Simulation summary

With rev-vdW-DF2, we obtain for SnBiSbTe₄ [R3m] a volume per atom of 33.4 Å³/atom.